PrCuAl3 (0 0 1) (I4mm), top layer Cu, then 2 Al; r²SCAN; workfunction: 4.4 eV
Sc2FeGe2 (2 0 -1) (C2/m), top layer Sc, then Ge; r²SCAN; workfunction: 3.2 eV
Ca4AuSn3 (P4/mmm), (001) surface, ending in half a plane of Ca over Au; r²SCAN; workfunction: 2.5 eV
La2RuRh3As4 (1 0 0) (P-4m2), top layer LaRh2As2, then LaRuRhAs2; r²SCAN; workfunction: 4.0 eV
Mg5Zn (1 0 3) (P4/mmm), top layer Mg, then Mg and MgZn; r²SCAN; workfunction: 3.9 eV
SrLaGa4 (10-12) (P6/mmm), top layer Ga, then Ga and SrLa; r²SCAN; workfunction: 3.6 eV
rutile vanadium(IV) oxide (1 0 0) (P42/mnm), top layer O, then V; r²SCAN; workfunction: 6.0 eV [experiment: VO2 (P21/c): work function = 4.81 eV]
Pd3Se (0 0 1) (Cmcm), top layer a half-occupied layer of Pd, then Pd2Se; r²SCAN; workfunction: 4.7 eV
Ba3Mg2As4 (1 0 0) (C2/m), top layer a half-occupied layer of Ba, then As; r2SCAN+rVV10; workfunction: 1.7 eV
Sr4Ca5 (1 1 0) (I4/mmm), top layer Sr2Ca, then 3 Ca; r²SCAN; workfunction: 2.6 eV
TaNi4Pd (1 0 0) (F-43m), top layer 2 Ni, then Ta; r²SCAN; workfunction: 4.8 eV
Mg4Rh7P6 (Im-3m), (110) surface, ending in Mg2RhP2 over 2 Rh; r²SCAN; workfunction: 3.6 eV
Mn2VGe (1 0 0) (Fm-3m), top layer VGe, then 2 Mn; r²SCAN; workfunction: 3.9 eV
ω-zirconium (10-11) (P6/mmm), top layer Zr, then Zr and Zr; r²SCAN; workfunction: 3.8 eV [experiment: Zr (P63/mmc): work function = 4.21 eV (polycrystal, thermionic)]
Ni2FeGa (Fm-3m), (111) surface, ending in Fe over Ni; r²SCAN; workfunction: 3.7 eV
GaAl2C (0001) (P63/mmc), top layer Al, then C; r²SCAN; workfunction: 4.6 eV
FeIr3 (1 1 0) (Pm-3m), top layer a half-occupied layer of Ir, then FeIr; r²SCAN; workfunction: 4.8 eV
V6GeSb (1 1 0) (Pm-3), top layer 2 V, then 2 V and 2 V; r²SCAN; workfunction: 3.7 eV
Ta2Co2AlSb (1 0 1) (I-42d), top layer a half-occupied layer of Co, then TaSb, Co and TaAl; r²SCAN; workfunction: 4.2 eV
CaMgPt2Si2 (P-3m1), (0001) surface, ending in PtSi over Mg; r²SCAN; workfunction: 5.0 eV
BaPtAs2 (1 1 0) (Cmcm), top layer Ba, then As; r²SCAN; workfunction: 2.5 eV
Ti4P3 (3 1 0) (I-43d), top layer Ti, then TiP2; r²SCAN; workfunction: 3.9 eV
Fe2VGa (1 1 1) (Fm-3m), top layer a half-occupied layer of Fe, then V; r²SCAN; workfunction: 3.8 eV
Pt2In3 (0001) (P-3m1), top layer In, then Pt; r²SCAN; workfunction: 4.1 eV